Computed values

At the HSE06-D3(BJ)//r2SCAN+rVV10 level, the reaction Ge2H6(g) → GeH3* + GeH3* (dissociative adsorption; the two halves go to facing atoms of two dimer rows) at whichever two nearby dimer atoms give the lowest path (bare Si and bare Si) on biaxially strained (−3.0%) clean Si(001)-(2×1) (in-plane supercell area 2.22 nm²) (remark: not checked against measurements) shows an adsorption energy before reaction (negative if bound) of -0.92 eV and a reaction energy ΔE, separated reactants → product, at the most favorable site found of -2.72 eV.
At the rev-vdW-DF2//r2SCAN+rVV10 level, the etch step (*O)SiF3 + COF2(g) → *OCOF + SiF4(g) (COF2 breaking the last Si-O back bond; once the site has reacted with 1 HF) on non-crystalline SiO2 bearing 4.1 fluorine atoms per nm² (initial coordination shell of the reacting Si: 3 F at 1.56, 1.57 and 1.57 Å plus 1 O at 1.61 Å, scissile bond 1.61 Å, supercell area 1.45 nm²) (remark: not checked against measurements; one patch of a glass that a learned potential made; one site of one small amorphous model; the surface is metastable, as it has a lower form) shows a reactant adsorption energy (negative if bound) of -0.19 eV, a ΣE(isolated products) − ΣE(isolated reactants) of -0.31 eV, an energy of reaction for the most favourable site examined, with reactants and products at infinite separation of -0.38 eV, an energy of reaction from infinitely separated reactants to surface-bound products prior to desorption of -0.64 eV and an energy required to desorb the volatile reaction product of 0.34 eV.